Simulation summary

| formula | symmetry | method | Tm 5d partial density of states at the Fermi level per eV per Tm atom | Pt 5d partial density of states at the Fermi level per eV per Pt atom | Sn 5s partial density of states at the Fermi level per eV per Sn atom | Sn 5p partial density of states at the Fermi level per eV per Sn atom |
|---|---|---|---|---|---|---|
| Pt2SnTm | P6_3/mmc | r2SCAN meta-GGA | 0.46 | 0.19 | 0.033 | 0.50 |